Calculations on Sr2HfTiO6 (Amm2) with MACE-MPA-0+D3(BJ) (machine-learned potential) yield an E_f of -3.49 eV atom⁻¹.

With GGA-PBE, we obtain for GeSi6C6Sn (No. 160) (-2% uniaxial strain parallel to [11-20]) a lattice parameter a of 3.220 Å, a c-axis lattice parameter of 58.24 Å, a crystal density of 4.167 g/cm3, a mean nearest-neighbour (NN) spacing of 1.941 Å, a shortest Si–X distance (X in the first shell) of 1.843 Å and a distance from Si to its farthest first-shell neighbor of 1.960 Å.

Calculations on SrCsBrCl2 (No. 123) with PET-MAD-S 1.6 (machine-learned potential) yield an E_f of -2.56 eV atom⁻¹.

Calculations on ZrHfSe4 (No. 164) (+2.25% biaxial strain in (0001), no Poisson relaxation) with HSE06@PBE yield a computed bandgap energy of 1.10 eV.

Calculations on InAu2 (No. 194) with GGA-PBE yield an E_f of -0.10 eV atom⁻¹.

Calculations on a sheet of Sb2Se2Te (+3% biaxial strain in its plane) with HSE yield a computed bandgap energy of 0.81 eV.

Calculations on SiSn (I-4m2) (at 1.5 GPa) with GFN1-xTB (tight binding) yield a mean atomic volume of 18.6 A^3/atom.

Calculations on AlGa3As4 (No. 6) ([001], [100] shear strain component = +4.5%) with GGA-PBE yield a strain-induced change in total energy of 4.802 meV atom⁻¹ and a shearing stress of 1.428 GPa.

Calculations on InSc2YN4 (No. 10) ((001) plane strained biaxially by +1.5%) with MACE-MPA-0 (machine-learned potential) yield a mean atomic volume of 12.9 A^3/atom.

With r²SCAN, we obtain for ZnMgSe2 (No. 8) ((100) plane strained biaxially by -1.6%) a distance from Zn to its farthest first-shell neighbor of 2.471 Å and a perpendicular strain ε⊥ along the (100) normal of 1.530 %.

With r²SCAN, we obtain for Sc4YN5 (No. 12) a harmonic average of the effective mass of holes over crystal directions of 0.358 m_e.

With RPBE, we obtain for rock salt LiCl (at 3 GPa) an average electron effective mass of 0.44 m_e.

Calculations on SnGeSi14 (No. 111) with GFN1-xTB (tight binding) yield a bulk modulus B0 of 83 GPa.

With GGA-PBEsol, we obtain for Ni2LaDyC4 (No. 38) (+2.4% biaxial strain in (001), no Poisson relaxation) a net magnetization of 0.58 μ_B/atom.

With GGA-PBEsol, we obtain for Y2GeSiO7 (No. 8) (+1% uniaxial strain parallel to [001]) (remark: doubtful) a harmonic average of the effective mass of holes over crystal directions of 3.073 m_e.

With GFN1-xTB (tight binding), we obtain for AlGa2PAs2 (No. 6) ((001) plane strained biaxially by +1%) a strain-induced change in total energy of 1.747 meV atom⁻¹ and a ⟨σ∥⟩ (tension positive) of 1.232 GPa.

Calculations on GaAl3N4 (P3m1) (-1.5% biaxial strain in the (0001) plane) with GGA-PBEsol yield a lattice parameter a of 3.083 Å, a c-axis lattice parameter of 10.16 Å, a crystal density of 4.103 g/cm3, a mean nearest-neighbour (NN) spacing of 1.887 Å, a shortest Al–X distance (X in the first shell) of 1.880 Å and a distance from Al to its farthest first-shell neighbor of 1.896 Å.

Calculations on VHfO4 (No. 26) (+1% uniaxial strain parallel to [001]) with HSE03 yield a largest atomic spin magnetic moment of 1.034 μB.

Calculations on TlMgAg4La2 (No. 123) with revPBE yield a DOS within ~0.2 eV of EF of 0.722 states/eV per atom.

Calculations on B2AsSb (No. 115) ((001) plane strained biaxially by -1%) with r²SCAN (remark: without LO-TO splitting) yield a highest-frequency Γ mode without LO–TO splitting of 692 cm-1.

Calculations on Nb2CaO6 (No. 136) ((001) plane strained biaxially by -3.6%) with PW91 yield a harmonic average of the effective mass of holes over crystal directions of 2.322 m_e.

With PET-MAD-S 1.6 (machine-learned potential), we obtain for hexagonal close-packed Li a bulk modulus B0 of 13 GPa. Experimentally, Li (phase not stated) has a bulk modulus of 11.6 GPa (measurement temperature between 1 and 300 K).

Calculations on W2S3Se (No. 160) with PBE+D3(BJ) yield a crystal density of 8.358 g/cm3, a mean nearest-neighbour (NN) spacing of 2.430 Å, a lattice parameter a of 3.188 Å, a c-axis lattice parameter of 36.76 Å and a mean distance between the tungsten site and the 6 closest atoms of 2.440 Å.

Calculations on In5PSb4 (R3m) with PET-OMAD-S (machine-learned potential) (remark: without LO-TO splitting) yield a highest-frequency Γ mode without LO–TO splitting of 295 cm-1.